Calculated properties

Task: estimate the DFT (r2SCAN) result for ZrMoSi (space group Pnma) (+1% biaxial strain in the (100) plane).
Answer: density of electronic states g(E) within roughly 0.4 eV on either side of the Fermi level 0.441 states/eV per atom, ΔE vs. the undeformed cell 3.197 meV atom⁻¹ and mean in-plane stress σ∥ (positive = tensile) 3.085 GPa